Q: What does LDA give for Al substituting for Ni in CoNiIn2 [P4/mmm] (25% Al)?
A: The cell parameter a is 3.159 Å, the c-axis lattice parameter is 5.971 Å, the ⟨d_NN⟩ (dopant site, 8-fold coordination) is 2.759 Å and the ΔV_atom/V_atom is 4.211 %.

Task: estimate the PBE result for rhombohedral SrCaBr4 [#166].
Answer: cell parameter a 5.191 Å and c-axis lattice parameter 25.19 Å